DFT results

Crystal & Space group & Method & Calculated least direct gap [eV] \\
\hline
Ca1 La1 O6 Ti2 & P2 & DFT-HSE06 & 1.12 \\